Simulation summary

compound  symmetry  system  method  remark  result
ordered MgS₀.₂₅Se₀.₅Te₀.₂₅  No. 121  -  PBEsol  -  lowest q = 0 optical phonon frequency ν_opt (minus sign if imaginary) 67.67 cm-1
Cu₂CdCo₆Si₃  No. 65  -  r2SCAN  -  lowest q = 0 optical phonon frequency ν_opt (minus sign if imaginary) 131.9 cm-1
IrFeN₄  No. 18  -  PET-OMat-S (machine-learned potential)  -  lowest q = 0 optical phonon frequency ν_opt (minus sign if imaginary) 169.0 cm-1
MnFe8Pt3  P2/m  -  PBEsol  not the ground state  lowest q = 0 optical phonon frequency ν_opt (minus sign if imaginary) 43.72 cm-1
GaLaCaSi  No. 38  -  HSE06  -  lowest q = 0 optical phonon frequency ν_opt (minus sign if imaginary) 112.6 cm-1
Sn₂ScLiO₆  No. 146  -  SevenNet-0+D3(BJ) (machine-learned potential)  -  lowest q = 0 optical phonon frequency ν_opt (minus sign if imaginary) 161.2 cm-1
Al₂BiLuO₆  No. 123  -  PBEsol  -  lowest q = 0 optical phonon frequency ν_opt (minus sign if imaginary) -247.8 cm-1; orientationally averaged electronic relative permittivity εr,∞ 6.078; mean long-wavelength refractive index 2.465; extraordinary minus ordinary refractive index -0.048
Mo₅Nb₃  No. 44  -  PBEsol  -  lowest q = 0 optical phonon frequency ν_opt (minus sign if imaginary) 106.6 cm-1
Li₄BaP₂  No. 166  -  PET-OMat-S (machine-learned potential)  -  lowest q = 0 optical phonon frequency ν_opt (minus sign if imaginary) 87.36 cm-1
WIr3Ni4  I4/mmm  -  MACE-MPA-0 (machine-learned potential)  -  lowest q = 0 optical phonon frequency ν_opt (minus sign if imaginary) 84.01 cm-1
CuPd₅Ti₂  No. 139  -  MACE-MPA-0 (machine-learned potential)  -  lowest q = 0 optical phonon frequency ν_opt (minus sign if imaginary) 70.10 cm-1
CoGeO3  Cmcm  -  CHGNet 0.3.0 (machine-learned potential)  not the ground state  lowest q = 0 optical phonon frequency ν_opt (minus sign if imaginary) -130.5 cm-1
USi2  I41/amd  -  r2SCAN  -  lowest q = 0 optical phonon frequency ν_opt (minus sign if imaginary) 94.76 cm-1
Pb₂CuBa  No. 63  -  PBEsol  -  lowest q = 0 optical phonon frequency ν_opt (minus sign if imaginary) 21.35 cm-1
FeSc₂Mg  No. 123  -2% biaxial strain in the (001) plane  HSE06  -  lowest q = 0 optical phonon frequency ν_opt (minus sign if imaginary) 164.8 cm-1
GeC  P63/mmc  -2.4% uniaxial strain along [0001]  r2SCAN+rVV10  -  lowest q = 0 optical phonon frequency ν_opt (minus sign if imaginary) 50.53 cm-1
Zn₃Mg₃Se₅Te  No. 156  -  SevenNet-l3i5 (machine-learned potential)  -  lowest q = 0 optical phonon frequency ν_opt (minus sign if imaginary) 25.54 cm-1
CO₂  No. 205  -  rVV10  -  lowest q = 0 optical phonon frequency ν_opt (minus sign if imaginary) 73.05 cm-1
Hf₃Pb₄O₁₀  No. 139  -  PBEsol  -  lowest q = 0 optical phonon frequency ν_opt (minus sign if imaginary) -102.8 cm-1
Pb₆SiO₈  No. 216  -  SevenNet-0 (machine-learned potential)  -  lowest q = 0 optical phonon frequency ν_opt (minus sign if imaginary) -30.71 cm-1
C6H8N2  P21/c  at 4.5 GPa  r2SCAN+D3(BJ)  -  lowest q = 0 optical phonon frequency ν_opt (minus sign if imaginary) 96.72 cm-1
Pb₆AgBa  No. 123  -  PET-MAD-S 1.6 (machine-learned potential)  -  lowest q = 0 optical phonon frequency ν_opt (minus sign if imaginary) 22.01 cm-1
Ir₃PtZr₂Si₄  No. 115  -  PBEsol  -  lowest q = 0 optical phonon frequency ν_opt (minus sign if imaginary) 63.76 cm-1
C₆H₂Br₂N₂O  No. 19  at 1 GPa  r2SCAN+D3(BJ)  -  lowest q = 0 optical phonon frequency ν_opt (minus sign if imaginary) 20.55 cm-1